r2SCAN+rVV10 run on lone Ru adatom on 3% biaxially compressed Au(111) finished: nearest-neighbour distance to Au at the saddle point for the most facile hop = 2.63 Å, height h at the TS of the most favorable hop, above the top atom of the clean surface = 1.97 Å, q_Bader at the saddle point of the easiest hop = 0.47 e, magnitude of the adatom's Hirshfeld magnetic moment (spin only) at the easiest hop's transition state = 2.91 Bohr magnetons